Simulation summary

DFT (r2SCAN) predicts that GaPtY (Pnma) has a modulus of rigidity (G) of 34 GPa and an elastic modulus of 93 GPa.
DFT (r2SCAN) predicts that 3C-GeC has a density of 5.90 g/cm^3 and an energy of cohesion of 5.38 eV per atom.
DFT (r2SCAN) gives RhNiDy (Imma) (remark: 4f moments left out) a magnetic moment per atom of 0.00 μB/atom.
hybrid DFT (HSE06) predicts that beta-HfNI has a calculated Eg (direct) of 2.99 eV and a calculated energy gap including spin-orbit interaction of 1.32 eV.
DFT (r2SCAN) gives In₃Sr₇O₂ (Cmmm) a calculated bandgap of 0.00 eV.
DFT (r2SCAN) predicts that TmNiGe2 (Cmcm) has a formation energy per atom of -0.70 eV per atom.
DFT (r2SCAN) gives Ta3Ge (I-4) a magnetic moment per atom of 0.00 μB/atom.
DFT (r2SCAN) predicts that a (011̄2)-oriented surface of Zr₅K₄O₁₂ (P3̄m1) has a surface energy γ of 1.11 J m⁻².
DFT (r2SCAN) gives a (0001)-oriented surface of Nb₅N₆ (P6₃/mcm) a vacuum work function of 3.32 eV.
DFT (r2SCAN) gives a (001)-oriented surface of Ga₆Co₅ (Immm) a molecular H₂O adsorption energy (DFT, r2SCAN) of -0.33 eV.
DFT (r2SCAN) gives a (001)-oriented surface of Lu₂CaO₄ (Cmcm) a surface energy γ of 1.24 J m⁻².
DFT (r2SCAN) gives TaInBa₄O₈ (Cmmm) a formation energy per atom of -2.95 eV per atom.